Relaxed structures from a DFT study of interstitial N at the threading screw (c-type) dislocation in GaN (P63mc)

They can include metastable forms and reference structures, such as a clean host or a free molecule. Learned potentials proposed many of the starting structures, and made any amorphous part.

The defect in the dipole's cell (Ga336N337, charge -3), relaxed in r2SCAN:
673
Lattice="17.5781 -19.2567 2.5678 20.6375 19.2567 -2.5087 0 0 10.3674" pbc="T T T"
N 16.97 10.531 -1.35
N 15.381 13.295 -1.42
N 23.314 10.561 -1.294
N 24.891 13.327 -1.286
N 20.141 10.552 -1.244
N 18.542 13.314 -1.204
N 21.716 13.325 -1.164
N 20.102 16.089 -0.963
N 23.281 16.095 -0.995
Ga 13.752 8.693 -0.93
Ga 26.534 8.713 -0.864
Ga 15.347 11.449 -0.819
Ga 15.348 5.945 -0.662
Ga 16.944 8.699 -0.69
Ga 23.336 8.724 -0.652
Ga 24.927 11.474 -0.722
Ga 24.939 5.977 -0.648
Ga 20.139 8.716 -0.594
Ga 18.535 11.46 -0.629
Ga 21.731 11.471 -0.596
Ga 16.925 14.215 -0.601
Ga 18.547 5.96 -0.505
Ga 21.742 5.976 -0.498
Ga 20.119 14.217 -0.472
Ga 23.316 14.223 -0.511
N 4.236 3.24 -0.258
Ga 16.96 3.21 -0.323
Ga 20.152 3.223 -0.267
Ga 23.336 3.239 -0.324
Ga 18.497 16.967 -0.268
Ga 21.691 16.968 -0.236
Ga 12.197 0.463 0.028
Ga 15.388 0.467 -0.001
Ga 18.577 0.47 0.012
Ga 21.757 0.482 0.023
Ga 24.919 0.512 0.001
N 7.482 3.228 0.045
N 32.817 3.316 0.033
N 9.255 0.38 0.231
Ga 2.621 2.289 0.226
Ga 17.013 -2.281 0.331
Ga 5.818 2.286 0.345
Ga 23.396 -2.26 0.382
Ga 34.422 2.298 0.379
Ga 13.827 -2.281 0.49
N 9.047 5.949 0.489
N 31.215 6.009 0.519
Ga 26.582 -2.216 0.589
N 10.62 8.697 0.681
Ga 24.986 -5.012 0.773
N 8.942 -3.145 0.781
N 10.731 3.215 0.791
N 29.428 3.395 0.829
N 29.649 8.754 0.767
N 7.426 -5.926 0.93
Ga 12.242 -5.018 0.919
Ga 10.63 -2.241 0.943
Ga 9.045 2.382 0.853
Ga 31.209 2.626 0.904
Ga 7.391 5.028 0.86
Ga 32.888 5.101 0.871
N 12.224 5.94 0.96
N 28.006 6.044 0.967
N 13.796 8.691 1.026
N 31.364 -3.17 1.093
Ga 8.984 7.774 1.138
N 26.466 8.762 1.091
N 15.394 11.431 1.133
Ga 10.648 -7.769 1.158
Ga 28.151 -5.009 1.159
N 24.891 11.508 1.233
N 5.803 -3.164 1.317
N 15.376 5.917 1.295
N 24.894 5.966 1.307
N 16.968 8.683 1.264
N 23.311 8.727 1.301
N 18.554 11.462 1.325
Ga 29.74 -7.797 1.424
Ga 9.06 -4.982 1.372
N 13.808 3.133 1.437
N 26.462 3.189 1.379
Ga 10.581 5.021 1.378
Ga 29.646 5.153 1.401
N 18.556 5.931 1.45
N 20.14 8.707 1.359
N 21.723 11.483 1.358
N 16.977 14.221 1.352
N 23.302 14.257 1.444
Ga 7.478 -7.771 1.515
N 34.504 -3.163 1.481
Ga 29.732 -2.167 1.486
N 21.73 5.95 1.456
Ga 12.165 7.78 1.524
N 20.135 14.239 1.481
Ga 31.322 -5.037 1.642
N 16.98 3.163 1.634
N 23.326 3.187 1.633
Ga 28.092 7.849 1.583
Ga 13.757 10.529 1.628
N 7.155 -0.374 1.662
N 28.242 0.38 1.744
N 20.157 3.179 1.688
Ga 26.514 10.585 1.735
N 18.547 16.998 1.685
N 21.707 17.004 1.719
Ga 5.872 -5.03 1.79
N 1.005 -0.406 1.844
N 4.152 -0.39 1.801
N 32.82 -0.334 1.806
Ga 15.349 7.777 1.831
Ga 15.371 13.248 1.811
Ga 7.391 -2.254 1.89
N 36.038 -0.399 1.897
Ga 28.121 2.342 1.886
Ga 13.753 5.021 1.863
Ga 26.523 5.067 1.852
Ga 24.928 7.817 1.871
Ga 16.952 10.521 1.88
Ga 23.331 10.564 1.936
Ga 24.922 13.327 1.942
N 12.25 0.277 1.986
N 15.418 0.392 1.956
N 18.595 0.417 1.968
N 21.781 0.426 1.981
N 24.978 0.419 1.967
Ga 18.547 7.787 1.997
Ga 21.739 7.805 2.011
Ga 20.139 10.546 1.986
Ga 18.54 13.285 2.023
Ga 32.88 -2.268 2.09
N 29.512 -0.278 2.111
Ga 12.233 2.214 2.054
Ga 16.953 5.038 2.098
Ga 23.338 5.061 2.103
Ga 21.728 13.305 2.065
N 18.599 -16.021 2.247
Ga 4.24 -2.278 2.185
N 2.608 2.352 2.181
Ga 20.149 5.05 2.171
Ga 23.314 16.061 2.232
N 15.386 -16.019 2.306
N 17.022 -2.335 2.286
N 20.216 -2.324 2.267
N 23.42 -2.321 2.342
Ga 8.802 0.345 2.306
Ga 15.385 2.287 2.32
Ga 24.94 2.319 2.303
N 5.792 2.379 2.294
N 34.431 2.368 2.338
Ga 20.12 16.045 2.264
N 13.841 -2.363 2.441
Ga 18.569 2.299 2.404
Ga 21.756 2.309 2.408
N 17.001 -13.281 2.505
N 20.208 -13.282 2.507
N 18.619 -5.066 2.489
N 21.816 -5.061 2.532
N 18.61 -10.543 2.608
N 17.016 -7.804 2.636
N 20.215 -7.803 2.617
N 15.423 -5.077 2.592
N 26.656 -2.34 2.575
Ga 2.588 0.462 2.582
Ga 5.71 0.474 2.579
Ga 31.291 0.604 2.61
N 23.419 -13.291 2.683
N 13.809 -13.245 2.664
N 15.412 -10.532 2.693
N 21.814 -10.545 2.68
N 23.413 -7.8 2.749
N 25.013 -5.051 2.729
Ga 17.01 -0.451 2.707
Ga 20.191 -0.443 2.709
Ga 23.384 -0.429 2.737
Ga 26.593 -0.42 2.74
Ga 34.444 0.463 2.652
Ga 37.633 0.457 2.653
Ga 16.999 -16.969 2.795
N 13.815 -7.805 2.808
Ga 13.847 -0.461 2.763
N 8.95 2.267 2.807
N 31.219 2.513 2.814
N 7.417 5.059 2.814
N 32.854 5.129 2.826
N 25.012 -10.555 2.906
N 12.202 -10.517 2.931
N 12.233 -5.085 2.871
N 10.677 -2.422 2.902
N 26.601 -7.809 3.021
Ga 18.623 -3.196 2.984
Ga 21.812 -3.186 3.015
Ga 4.194 3.211 2.969
Ga 15.413 -14.216 3.13
Ga 18.603 -14.219 3.058
Ga 21.788 -14.222 3.14
N 10.609 -7.76 3.115
N 28.202 -5.079 3.116
Ga 15.448 -3.206 3.075
Ga 10.716 -0.532 3.111
N 9.029 7.765 3.095
Ga 17.017 -11.464 3.242
Ga 20.201 -11.464 3.238
Ga 17.033 -5.953 3.211
Ga 20.213 -5.948 3.183
Ga 25.015 -3.162 3.177
Ga 18.616 -8.708 3.26
Ga 21.799 -8.706 3.319
Ga 23.395 -5.94 3.304
N 9.007 -4.988 3.333
Ga 7.371 3.176 3.259
Ga 32.909 3.257 3.27
N 10.628 4.976 3.338
Ga 23.382 -11.471 3.395
Ga 13.836 -11.439 3.403
Ga 15.435 -8.705 3.352
N 29.787 -7.809 3.381
Ga 13.855 -5.964 3.394
Ga 12.303 -3.233 3.373
N 29.936 -2.493 3.445
N 29.622 5.113 3.353
Ga 24.973 -8.716 3.527
N 7.428 -7.743 3.472
N 12.208 7.749 3.482
N 28.061 7.825 3.542
Ga 12.24 -8.689 3.587
Ga 26.558 -5.959 3.585
N 31.421 -5.105 3.589
N 13.795 10.519 3.583
Ga 10.649 -11.437 3.713
Ga 10.654 -5.924 3.739
N 5.839 -4.976 3.749
Ga 28.193 -3.24 3.663
Ga 8.979 5.921 3.714
N 26.483 10.578 3.691
N 7.422 -2.172 3.849
N 27.96 2.271 3.837
N 13.802 4.984 3.821
N 26.471 5.058 3.812
Ga 31.293 5.977 3.753
N 15.383 7.759 3.787
N 24.897 7.81 3.826
N 16.973 10.526 3.833
N 15.387 13.282 3.762
Ga 9.061 -8.678 3.924
Ga 28.151 -8.721 3.852
Ga 29.619 3.271 3.92
N 18.56 7.776 3.95
Ga 10.573 8.691 3.909
N 20.142 10.549 3.939
N 23.312 10.565 3.89
N 24.889 13.334 3.898
Ga 29.751 -5.975 4.002
Ga 9.077 -3.159 3.985
N 33.001 -2.266 4.031
N 12.25 2.174 3.999
Ga 10.571 3.139 3.989
N 21.73 7.795 3.964
Ga 29.702 8.735 3.995
N 18.551 13.303 3.977
N 21.719 13.324 4.02
N 4.247 -2.231 4.14
Ga 29.733 -0.709 4.127
N 16.974 5.01 4.053
N 20.147 5.027 4.124
N 23.312 5.042 4.057
Ga 7.474 -5.921 4.158
Ga 12.156 5.926 4.188
Ga 28.106 6.001 4.226
N 20.111 16.083 4.221
N 23.283 16.096 4.189
Ga 31.408 -3.315 4.331
N 15.393 2.245 4.274
N 24.879 2.286 4.257
Ga 13.752 8.691 4.254
Ga 26.519 8.742 4.326
N 18.568 2.265 4.358
N 21.735 2.276 4.362
Ga 15.349 11.441 4.364
Ga 5.889 -3.171 4.542
N 2.636 0.502 4.535
N 5.841 0.533 4.512
Ga 15.347 5.944 4.522
Ga 24.928 5.99 4.535
Ga 16.945 8.696 4.494
Ga 23.331 8.729 4.532
Ga 24.922 11.483 4.464
N 31.32 0.405 4.59
N 34.5 0.496 4.604
N 37.668 0.495 4.607
Ga 26.512 3.26 4.605
Ga 20.139 8.714 4.59
Ga 18.538 11.453 4.556
Ga 21.73 11.471 4.589
Ga 16.935 14.195 4.583
Ga 34.522 -3.232 4.705
N 13.781 -0.509 4.718
N 16.984 -0.489 4.662
N 20.167 -0.48 4.664
N 23.322 -0.477 4.69
N 26.404 -0.484 4.7
Ga 13.748 3.195 4.661
Ga 18.546 5.96 4.679
Ga 21.739 5.977 4.686
Ga 20.122 14.213 4.712
Ga 23.315 14.226 4.674
N 16.996 -16.912 4.751
N 18.606 -3.223 4.939
Ga 7.501 -0.405 4.902
Ga 28.011 0.524 4.92
N 4.24 3.24 4.926
Ga 16.959 3.21 4.862
Ga 20.151 3.223 4.917
Ga 23.333 3.243 4.861
Ga 18.507 16.956 4.916
Ga 21.694 16.967 4.949
N 18.6 -14.172 5.012
N 15.399 -3.229 5.031
N 21.81 -3.221 4.972
Ga 32.9 -0.511 5.008
Ga 4.25 -0.448 5.035
N 15.403 -14.168 5.086
N 21.795 -14.167 5.094
N 20.215 -5.961 5.138
N 25.018 -3.219 5.14
Ga 1.047 -0.459 5.072
Ga 36.075 -0.47 5.122
N 10.461 -0.407 5.092
N 17.007 -11.435 5.196
N 20.207 -11.436 5.191
N 18.612 -8.699 5.213
N 17.011 -5.961 5.165
Ga 12.198 0.464 5.212
Ga 15.387 0.467 5.183
Ga 18.575 0.471 5.197
Ga 21.748 0.484 5.208
Ga 24.894 0.514 5.189
N 7.484 3.228 5.229
N 32.867 3.252 5.195
N 23.406 -11.452 5.349
N 15.409 -8.692 5.306
N 21.814 -8.704 5.273
N 23.419 -5.964 5.261
N 12.167 -3.201 5.336
N 13.81 -11.417 5.358
N 13.798 -5.954 5.351
N 9.257 0.381 5.415
Ga 2.627 2.288 5.41
Ga 15.411 -16.052 5.528
Ga 18.593 -16.049 5.473
N 12.201 -8.686 5.544
N 25.01 -8.726 5.483
N 26.609 -5.978 5.543
Ga 17.012 -2.28 5.515
Ga 20.202 -2.275 5.494
Ga 5.821 2.286 5.529
N 28.219 -3.216 5.619
Ga 23.389 -2.262 5.566
Ga 34.475 2.266 5.57
Ga 17.011 -13.296 5.734
Ga 20.191 -13.295 5.736
N 10.609 -11.434 5.671
N 10.59 -5.926 5.699
Ga 18.616 -5.029 5.72
Ga 13.828 -2.279 5.674
N 9.047 5.947 5.673
N 31.242 5.966 5.708
Ga 18.609 -10.54 5.839
N 28.197 -8.736 5.809
Ga 20.207 -7.784 5.847
Ga 15.43 -5.032 5.823
Ga 21.802 -5.025 5.761
Ga 26.564 -2.23 5.787
Ga 31.307 2.242 5.764
Ga 13.84 -13.274 5.9
Ga 23.374 -13.306 5.909
Ga 15.429 -10.532 5.926
Ga 21.793 -10.543 5.909
N 9.018 -8.684 5.88
Ga 17.023 -7.783 5.868
N 29.608 3.206 5.852
N 10.619 8.692 5.865
Ga 13.835 -7.78 6.039
Ga 23.391 -7.786 5.977
N 29.793 -5.969 5.96
Ga 24.981 -5.018 5.955
N 8.943 -3.141 5.965
Ga 9.046 2.383 6.037
N 10.732 3.214 5.975
Ga 7.391 5.027 6.044
N 29.662 8.733 5.951
Ga 24.976 -10.561 6.134
N 7.425 -5.917 6.114
Ga 12.243 -5.014 6.103
Ga 10.631 -2.238 6.127
Ga 32.887 5.027 6.066
N 12.225 5.939 6.144
Ga 12.241 -10.527 6.161
Ga 26.563 -7.799 6.248
N 28.09 5.957 6.179
N 13.797 8.687 6.21
Ga 10.65 -7.759 6.344
Ga 28.138 -5.035 6.339
N 31.405 -3.201 6.255
Ga 8.983 7.772 6.322
N 26.494 8.73 6.282
N 15.398 11.423 6.317
N 16.971 8.679 6.448
N 24.9 11.497 6.419
N 5.804 -3.161 6.501
N 15.378 5.915 6.479
N 24.916 5.953 6.49
N 20.144 8.704 6.544
N 23.32 8.72 6.486
N 18.557 11.46 6.51
N 21.727 11.481 6.542
N 16.977 14.217 6.538
Ga 29.74 -7.802 6.607
Ga 9.06 -4.977 6.557
Ga 29.708 -2.294 6.607
N 13.809 3.132 6.621
N 26.523 3.168 6.559
Ga 10.582 5.02 6.562
Ga 29.736 4.979 6.579
N 18.56 5.929 6.634
N 21.74 5.946 6.641
N 23.304 14.254 6.629
Ga 7.475 -7.761 6.7
N 34.531 -3.194 6.661
Ga 12.165 7.778 6.708
N 20.134 14.239 6.666
Ga 31.33 -5.051 6.83
N 7.157 -0.371 6.847
N 16.983 3.162 6.818
N 23.348 3.182 6.817
Ga 28.125 7.796 6.771
Ga 13.758 10.525 6.812
N 28.237 0.351 6.886
N 20.165 3.177 6.873
Ga 26.525 10.565 6.919
N 18.53 17 6.872
N 21.701 17.004 6.904
Ga 5.872 -5.026 6.975
N 1.013 -0.407 7.028
N 4.155 -0.389 6.985
N 32.91 -0.437 6.966
Ga 13.754 5.02 7.047
Ga 26.546 5.046 7.041
Ga 15.35 7.775 7.016
Ga 15.374 13.238 6.997
Ga 7.392 -2.252 7.074
N 36.059 -0.413 7.082
N 15.418 0.391 7.14
Ga 28.181 2.303 7.073
Ga 24.938 7.806 7.056
Ga 16.955 10.517 7.065
Ga 23.335 10.559 7.12
Ga 24.925 13.32 7.126
N 29.498 -0.371 7.177
N 12.251 0.276 7.17
N 18.597 0.417 7.153
N 21.786 0.425 7.166
N 24.994 0.41 7.153
Ga 12.234 2.213 7.239
Ga 18.55 7.785 7.181
Ga 21.744 7.802 7.196
Ga 20.142 10.545 7.17
Ga 18.54 13.285 7.209
Ga 21.728 13.305 7.249
Ga 32.907 -2.328 7.276
Ga 16.955 5.037 7.282
Ga 23.35 5.056 7.289
N 18.609 -16.019 7.428
Ga 4.241 -2.277 7.369
N 2.613 2.352 7.366
Ga 20.154 5.048 7.356
Ga 20.11 16.049 7.448
Ga 23.31 16.061 7.416
N 15.409 -16.02 7.484
N 17.022 -2.336 7.47
N 20.214 -2.324 7.45
N 23.415 -2.322 7.525
Ga 8.804 0.346 7.491
Ga 15.387 2.286 7.504
Ga 24.966 2.311 7.489
N 34.465 2.336 7.526
N 5.795 2.38 7.478
N 13.84 -2.365 7.626
Ga 18.573 2.299 7.588
Ga 21.767 2.309 7.592
N 17.004 -13.282 7.689
N 20.209 -13.282 7.691
N 18.617 -5.067 7.673
N 21.812 -5.061 7.716
Ga 31.325 0.425 7.665
N 31.334 2.293 7.695
N 18.609 -10.544 7.792
N 17.014 -7.807 7.821
N 20.213 -7.804 7.801
N 15.422 -5.079 7.777
N 26.645 -2.342 7.766
Ga 34.457 0.435 7.837
Ga 2.591 0.463 7.766
Ga 5.712 0.475 7.764
Ga 37.64 0.454 7.836
N 13.802 -13.274 7.855
N 23.419 -13.293 7.866
N 15.407 -10.542 7.879
N 21.813 -10.546 7.863
N 23.411 -7.803 7.932
N 25.006 -5.056 7.911
Ga 13.847 -0.462 7.947
Ga 17.011 -0.452 7.892
Ga 20.194 -0.443 7.894
Ga 23.391 -0.429 7.922
Ga 17.016 -16.971 7.979
N 13.813 -7.81 7.992
Ga 26.61 -0.417 7.97
N 8.952 2.268 7.991
N 7.418 5.059 7.998
N 32.853 5.059 8.015
N 25.009 -10.561 8.089
N 12.201 -10.531 8.117
N 12.232 -5.088 8.055
N 10.677 -2.424 8.086
Ga 18.605 -14.219 8.242
N 26.592 -7.827 8.203
Ga 18.622 -3.197 8.168
Ga 21.809 -3.186 8.2
Ga 4.196 3.212 8.153
Ga 15.42 -14.223 8.315
Ga 21.789 -14.223 8.324
N 10.61 -7.767 8.3
N 28.175 -5.13 8.295
Ga 15.447 -3.208 8.26
Ga 10.717 -0.534 8.295
N 9.029 7.766 8.279
Ga 17.017 -11.467 8.426
Ga 20.2 -11.465 8.422
Ga 18.615 -8.709 8.444
Ga 17.031 -5.956 8.395
Ga 20.211 -5.948 8.368
Ga 25.003 -3.168 8.363
Ga 7.372 3.177 8.443
Ga 32.848 3.159 8.41
Ga 15.432 -8.712 8.536
Ga 21.796 -8.707 8.503
Ga 23.39 -5.943 8.488
N 9.008 -4.991 8.517
N 29.89 -2.679 8.51
N 29.668 4.893 8.542
N 10.629 4.976 8.522
Ga 13.831 -11.46 8.588
Ga 23.38 -11.474 8.579
N 29.786 -7.821 8.563
Ga 13.854 -5.968 8.579
Ga 12.302 -3.236 8.557
Ga 24.966 -8.726 8.712
N 7.434 -7.753 8.657
N 12.208 7.751 8.666
N 28.082 7.765 8.723
Ga 12.239 -8.701 8.773
Ga 26.537 -5.985 8.775
N 31.424 -5.128 8.779
N 13.794 10.523 8.768
Ga 10.653 -11.473 8.901
Ga 10.654 -5.93 8.923
N 5.84 -4.98 8.933
Ga 28.144 -3.307 8.853
Ga 8.979 5.922 8.898
Ga 31.272 5.904 8.923
N 26.491 10.557 8.873
Ga 28.148 -8.727 9.036
N 7.421 -2.173 9.033
N 27.944 2.206 9.018
N 13.802 4.984 9.005
N 26.473 5.025 8.992
N 15.383 7.761 8.971
N 24.903 7.798 9.009
Ga 9.065 -8.695 9.108
Ga 29.621 -0.935 9.148
N 18.56 7.778 9.134
N 21.731 7.795 9.148
Ga 10.573 8.692 9.093
Ga 29.745 -5.988 9.184
Ga 9.076 -3.162 9.17
N 32.968 -2.287 9.229
N 12.25 2.174 9.183
Ga 29.719 2.943 9.234
Ga 10.571 3.139 9.172
N 16.975 5.011 9.236
N 23.315 5.039 9.241
Ga 29.704 8.709 9.177
Ga 7.476 -5.928 9.341
N 4.244 -2.232 9.325
N 20.148 5.027 9.308
N 24.877 2.279 9.436
Ga 12.156 5.928 9.371
Ga 28.145 5.909 9.38
Ga 31.374 -3.337 9.524
N 15.393 2.245 9.457
N 18.568 2.265 9.541
N 21.736 2.275 9.545
N 31.21 0.144 9.582
Ga 5.888 -3.174 9.726
N 2.629 0.501 9.72
N 5.838 0.533 9.697
N 16.986 -0.49 9.846
N 20.171 -0.48 9.848
N 34.449 0.499 9.799
N 37.649 0.495 9.793
Ga 13.748 3.195 9.844
Ga 26.526 3.23 9.788
N 17.007 -16.915 9.936
Ga 34.505 -3.233 9.891
N 13.781 -0.51 9.902
N 23.335 -0.477 9.874
N 26.459 -0.458 9.921
N 18.607 -3.224 10.123
Ga 7.498 -0.406 10.085
Ga 28.176 0.511 10.146
N 18.602 -14.172 10.196
N 15.399 -3.231 10.216
N 21.813 -3.22 10.157
Ga 32.858 -0.51 10.211
Ga 4.245 -0.448 10.219
N 30.516 1.251 10.191
N 15.407 -14.178 10.27
N 21.796 -14.166 10.278
N 17.01 -5.963 10.349
N 20.216 -5.961 10.322
N 25.026 -3.216 10.324
Ga 1.035 -0.457 10.255
Ga 36.048 -0.461 10.306
N 10.46 -0.409 10.276
N 17.006 -11.438 10.38
N 20.207 -11.436 10.375
N 18.611 -8.7 10.397
N 23.422 -5.962 10.445
N 23.407 -11.451 10.533
N 13.804 -11.44 10.541
N 15.406 -8.699 10.49
N 21.815 -8.703 10.457
N 13.797 -5.96 10.535
N 12.167 -3.204 10.52
Ga 15.415 -16.061 10.715
Ga 18.597 -16.049 10.658
N 12.197 -8.703 10.729
N 25.011 -8.723 10.669
N 26.614 -5.971 10.733
Ga 20.204 -2.276 10.678
N 28.245 -3.193 10.817
Ga 17.009 -13.3 10.918
Ga 20.192 -13.295 10.92
N 10.605 -11.483 10.857
N 10.589 -5.934 10.883
Ga 18.615 -5.03 10.903
Ga 21.804 -5.025 10.945
Ga 18.607 -10.541 11.022
N 28.197 -8.734 10.993
Ga 20.207 -7.784 11.031
Ga 15.428 -5.035 11.007
Ga 13.826 -13.305 11.075
Ga 23.375 -13.305 11.093
Ga 15.422 -10.543 11.107
Ga 21.793 -10.542 11.093
N 9.02 -8.704 11.064
Ga 17.02 -7.786 11.051
N 29.792 -5.966 11.141
Ga 13.831 -7.788 11.222
Ga 23.392 -7.784 11.161
Ga 12.232 -10.551 11.341
Ga 24.977 -10.558 11.319
Ga 26.566 -7.792 11.434
